Simulation summary

formula  symmetry  system  method  remark  result
Mg₂Pd₂Ga₃ intermetallic  -  (001)-oriented film, thickness ≈ 12 Å, indices referred to the ordered cell  SCAN+rVV10  -  theoretical VBM–CBM gap 0.00 eV
V2CoNi5  I4/mmm  -  SevenNet-l3i5 (machine-learned potential)  -  E_form -0.20 eV atom⁻¹
Al₃In₂P₂Sb₃  Imm2  -  GGA-PBEsol  -  E_form -0.19 eV atom⁻¹
CoNi₃Cu₄ intermetallic  P4mm  -  r²SCAN  -  electronic DOS in a window of about ±0.4 eV centered on the Fermi energy 0.648 states/eV per atom; electron spin polarization in an energy window around EF -53.19 %; largest on-site spin moment 2.006 Bohr magnetons
Sr₂SnS₃Se  Ama2  neutral point defect Sn_Sr (7-fold site), 28-atom host supercell  HSE  -  theoretical largest eigenvalue gap in the neighborhood of the Fermi level 2.828 eV; theoretical energy gap between occupied and unoccupied states 2.828 eV
Sc₃ZnO (scandium zinc oxide)  Pm3̄m  point defect F_O, substitution level 1/7  DFT-LDA  -  electronic DOS in a window of about ±0.4 eV centered on the Fermi energy 0.527 states/eV per atom
D022 VPd3  I4/mmm  Ag substituting for Pd (site 1 of 2), 1 in 24  r²SCAN  doubtful: it includes the strain energy of another functional's geometry  substitution energy 0.57 eV
Pd₆CuAg₃Sb₂ (palladium copper silver antimonide)  Cm  -  r²SCAN  doubtful: it includes the strain energy of another functional's geometry  E_form -0.21 eV atom⁻¹